Simulation summary

SnSb3 (space group I4/mmm)
functional: revTPSS
N(E) within ~0.2 eV of EF: 0.478 states/eV per atom
relative total energy (R-3m phase taken as zero): 19.23 meV per atom

BiSnAg (space group P-43m)
functional: hybrid DFT (HSE06)
N(E) within ~0.4 eV of EF: 0.452 states/eV per atom

Hg3Cd4S2Se5 (space group R3m)
functional: DFT (PBEsol)
N(E) within ~0.4 eV of EF: 0.366 states/eV per atom

C4H2N2Se4 (space group P21/c), at 4.5 GPa
functional: r²SCAN+rVV10
V/N: 13.0 Å3/atom